Simulation summary

At the HSE06 on r2SCAN geometries level, an O atom (bonded to 1 In and 3 Zn; 3.48 Å from the defect) at interstitial H (charge +1; as a hydroxyl; nearest metals Zn at 2.4 Å, In at 2.6 Å, In at 2.7 Å, Zn at 2.9 Å and Zn at 3.0 Å) in amorphous InGaZnO4 generated with a cooling rate of 3 K/ps (remark: such values missed their lab check; a learned potential made the glass) shows a NQCC C_Q for ¹⁷O of -1.79 MHz.